We ran HSE06 on r2SCAN geometries on an O atom (bonded to 2 In, 1 Ga and 1 Zn at 1.92 to 2.18 Å) in underdense amorphous InGaZnO₄ of density 5.24 g/cm³ (sample 7, generated by quenching, no defect introduced) (remark: such values missed their lab check; a learned potential made the glass) and found that its ¹⁷O quadrupole coupling C_Q (eQV_zz/h) is 2.86 MHz.